With r2SCAN+U, we obtain for triclinic titanium tantalum oxide (Ti3TaO8) [P1] a total magnetic moment per atom of 0.00 μB per atom.